Sn₂CGe in P4̄m2; PET-OMAD-S (machine-learned potential); bulk modulus: 78 GPa
TaMoSTe₃ in P3m1; rev-vdW-DF2; enthalpy of formation: -0.49 eV per atom
Ti₃WCo₈ in R3m; EAM (force field) (remark: without LO-TO splitting); highest Γ-point phonon frequency: 421 cm-1
alpha-caesium chloride, under biaxial strain of +1.5% in the (001) plane; DFT (LDA); mean high-frequency relative permittivity: 3.127; vs observed: unstrained CsCl (Pm-3m): electronic permittivity = 2.62 (square of refractive index)